DFT-r2SCAN run on Ba₈PtIn₂ [C2/m, No. 12] finished: average Ba Bader charge = 0.84 e, average Pt Bader charge = -2.33 e, average In Bader charge = -2.18 e
DFT-r2SCAN run on BaSr₂ [I4/mmm, No. 139] finished: average Ba Bader charge = 0.42 e, average Sr Bader charge = -0.21 e
DFT-r2SCAN run on Rh₂GeSb [Pmn2₁, No. 31] finished: average Rh Bader charge = -0.46 e, average Ge Bader charge = 0.36 e, average Sb Bader charge = 0.56 e
DFT-r2SCAN run on ThIrBC [P4/nmm, No. 129] finished: average Th Bader charge = 2.14 e, average Ir Bader charge = -0.71 e, average B Bader charge = 0.73 e, average C Bader charge = -2.16 e
DFT-r2SCAN run on CrNpOSe₂ [C2/m, No. 12] finished: average Cr Bader charge = 1.32 e, average Np Bader charge = 2.01 e, average O Bader charge = -1.32 e, average Se Bader charge = -1.00 e
DFT-r2SCAN run on Cu₅ZnAl [Cmcm, No. 63] finished: average Cu Bader charge = -0.37 e, average Zn Bader charge = 0.20 e, average Al Bader charge = 1.67 e
DFT-r2SCAN run on La₃PdAg₂In₃ [P6̄2m, No. 189] finished: average La Bader charge = 1.40 e, average Pd Bader charge = -1.10 e, average Ag Bader charge = -1.09 e, average In Bader charge = -0.30 e
r²SCAN+rVV10 run on C₁₂H₁₄BrNO₂ [P2₁, No. 4] finished: average C Bader charge = 0.13 e, average H Bader charge = 0.08 e, average O Bader charge = -1.01 e, average N Bader charge = -0.68 e, average Br Bader charge = -0.10 e
DFT-r2SCAN run on Hf₂Ti₂N₃ [C2/m, No. 12] finished: average Hf Bader charge = 1.71 e, average Ti Bader charge = 1.24 e, average N Bader charge = -1.97 e
r²SCAN+rVV10 run on CH₃NH₃C₄H₅O₆ [P1, No. 1] finished: average C Bader charge = 0.97 e, average H Bader charge = 0.34 e, average O Bader charge = -1.24 e, average N Bader charge = -1.16 e
DFT-r2SCAN run on Ti3Zn2Ga4 [C2/m] finished: average Ti Bader charge = 1.17 e, average Zn Bader charge = -0.45 e, average Ga Bader charge = -0.65 e
DFT-r2SCAN run on Ta3VMo2 [P4/mmm] finished: average Ta Bader charge = 0.33 e, average V Bader charge = 0.27 e, average Mo Bader charge = -0.63 e
DFT-r2SCAN run on SrMg₂Zn₉ [R3̄m, No. 166] finished: average Sr Bader charge = 1.28 e, average Mg Bader charge = 1.54 e, average Zn Bader charge = -0.48 e
r²SCAN+rVV10 run on YInCl4 [C2/c] finished: average Y Bader charge = 2.19 e, average In Bader charge = 0.81 e, average Cl Bader charge = -0.75 e
DFT-r2SCAN run on Ti₃In [Pm3̄m, No. 221] finished: average Ti Bader charge = 0.58 e, average In Bader charge = -1.74 e
r²SCAN+rVV10 run on KAgBiCl₅ [C2/c, No. 15] finished: average K Bader charge = 0.88 e, average Ag Bader charge = 0.60 e, average Bi Bader charge = 1.76 e, average Cl Bader charge = -0.65 e
r²SCAN+rVV10 run on Li₂CaZrCl₈ [P1̄, No. 2] finished: average Li Bader charge = 0.90 e, average Ca Bader charge = 1.61 e, average Zr Bader charge = 2.46 e, average Cl Bader charge = -0.73 e
DFT-r2SCAN run on Ca3Ni7Pt2 [R-3m] finished: average Ca Bader charge = 1.32 e, average Ni Bader charge = -0.34 e, average Pt Bader charge = -0.78 e
r²SCAN+rVV10 run on GaGeAsSe [P3m1, No. 156] finished: average Ga Bader charge = 0.83 e, average Ge Bader charge = 0.23 e, average As Bader charge = -0.33 e, average Se Bader charge = -0.73 e
r²SCAN+U run on Sr₂MoO₄ [Pbca, No. 61] finished: average Sr Bader charge = 1.60 e, average Mo Bader charge = 2.31 e, average O Bader charge = -1.38 e
r²SCAN+U run on huntite-type NdFe₃(BO₃)₄ finished: average Nd Bader charge = 2.30 e, average Fe Bader charge = 2.02 e, average B Bader charge = 2.42 e, average O Bader charge = -1.51 e
r²SCAN+rVV10 run on C7H15BF3N3O3S [P-1] finished: average C Bader charge = 0.67 e, average H Bader charge = 0.01 e, average B Bader charge = 1.92 e, average O Bader charge = -1.40 e, average N Bader charge = -1.32 e, average S Bader charge = 3.52 e
DFT-r2SCAN run on full-Heusler Co₂CrIn finished: average Co Bader charge = -0.43 e, average Cr Bader charge = 0.66 e, average In Bader charge = 0.19 e
DFT-r2SCAN run on CuCoSe₆ [P1̄, No. 2] finished: average Cu Bader charge = 0.51 e, average Co Bader charge = 0.56 e, average Se Bader charge = -0.18 e